Crystal, Symmetry, Case, Functional, Remark, Result
bixbyite In2O3, Ia-3, "N on O's site, neutral, 1 unpaired electron", PBEsol, -, on-site force constant of N along the softest direction 6.2 eV/Å²; middle eigenvalue of the on-site force-constant matrix of N 9.7 eV/Å²; on-site IFC of N (stiffest axis) 17.0 eV/Å²
wurtzite beryllia, "P63mc, No. 186", "point defect N_O, in the q = -1 charge state", PBEsol, -, on-site force constant of N along the softest direction 28.1 eV/Å²; middle eigenvalue of the on-site force-constant matrix of N 29.2 eV/Å²; on-site IFC of N (stiffest axis) 29.2 eV/Å²
c-boron nitride, -, -, r²SCAN, -, on-site IFC of N (isotropic) 38.5 eV/Å²
corundum-type gallium(III) oxide, -, "point defect N_O, in the q = -1 charge state", PBEsol, -, on-site force constant of N along the softest direction 12.8 eV/Å²; middle eigenvalue of the on-site force-constant matrix of N 23.1 eV/Å²; on-site IFC of N (stiffest axis) 28.8 eV/Å²
rutile germania, -, "point defect N_O, in the q = -1 charge state", r²SCAN, -, on-site force constant of N along the softest direction 7.0 eV/Å²; middle eigenvalue of the on-site force-constant matrix of N 33.1 eV/Å²; on-site IFC of N (stiffest axis) 47.6 eV/Å²
cubic BAs, F-43m, "interstitial N, charge +1", HSE06, "from a small supercell, whose images affect the defect strongly; rough, as an atom is too loosely held to be harmonic", on-site force constant of N along the softest direction 2.3 eV/Å²; middle eigenvalue of the on-site force-constant matrix of N 26.5 eV/Å²; on-site IFC of N (stiffest axis) 49.7 eV/Å²
zincblende aluminium phosphide, "F-43m, No. 216", "point defect N_P, neutral charge state", r²SCAN, -, on-site IFC of N (isotropic) 12.4 eV/Å²
zincblende boron phosphide, -, "point defect N_i, in the q = +1 charge state", r²SCAN, -, on-site force constant of N along the softest direction 5.2 eV/Å²; middle eigenvalue of the on-site force-constant matrix of N 34.1 eV/Å²; on-site IFC of N (stiffest axis) 47.6 eV/Å²